First-principles data

When monoclinic Ni4CuAgAl6 (C2/m) is calculated with PBEsol, the DOS near EF (about ±0.4 eV) is 0.291 states/eV per atom, the shear modulus (VRH average) is 63.24 GPa, the aggregate Young's modulus Y (VRH) is 167.0 GPa, the Poisson's ratio (Voigt–Reuss–Hill average) is 0.320, the speed of sound (longitudinal, polycrystalline) is 6.188 km s⁻¹ and the polycrystalline transverse sound velocity is 3.182 km s⁻¹.
We ran HSE06 on Zn3Y2Mn (P4/mmm) and found that its DOS near EF (about ±0.4 eV) is 0.459 states/eV per atom, its spin polarisation near the Fermi level is -23.81 % and its maximum local spin moment is 4.483 μB.
We ran BEEF-vdW on W4GeSi7 (Pmm2) and found that its DOS near EF (about ±0.4 eV) is 0.151 states/eV per atom.
We ran HSE06 on orthorhombic Ir6Zn3Al2Ga (Immm) and found that its DOS near EF (about ±0.4 eV) is 0.194 states/eV per atom.
When monoclinic Sr6Ir3Zn2Cd (Cm) is calculated with LDA, the DOS near EF (about ±0.4 eV) is 0.548 states/eV per atom and the ΔH_mix relative to Sr2IrZn (R3m) and Sr2IrCd (R3m) is 0.417 meV/atom.
When cubic Co4SnSi7 (P-43m) is calculated with LAK, the DOS near EF (about ±0.4 eV) is 0.320 states/eV per atom.
We ran rev-vdW-DF2 on orthorhombic AlPt (Pmma) and found that its DOS near EF (about ±0.4 eV) is 0.322 states/eV per atom.
When cubic Ni3PdCd8 (Pm-3m) (same cell size and shape as Ni3PdIn8) is calculated with PBEsol (remark: doubtful), the DOS near EF (about ±0.4 eV) is 0.459 states/eV per atom.
We ran r2SCAN+SOC on monoclinic Rh10SnPb (C2/m) and found that its DOS near EF (about ±0.4 eV) is 1.182 states/eV per atom.
We ran HSE06 on tetragonal Y6Ru4AgAu (I4/mmm) and found that its DOS near EF (about ±0.4 eV) is 0.400 states/eV per atom, its shear modulus (VRH average) is 45.68 GPa, its aggregate Young's modulus Y (VRH) is 118.9 GPa, its highest Gamma-point phonon wavenumber of the calculated cell is 214.9 cm⁻¹, its Poisson's ratio (Voigt–Reuss–Hill average) is 0.301 and its speed of sound (longitudinal, polycrystalline) is 4.407 km s⁻¹.
We ran HISS on tetragonal ScGaCo2 (I4/mmm) and found that its DOS near EF (about ±0.4 eV) is 0.146 states/eV per atom.
When Ta2RuAl3 (P63/mmc) is calculated with HSE12s+SOC, the DOS near EF (about ±0.4 eV) is 0.498 states/eV per atom.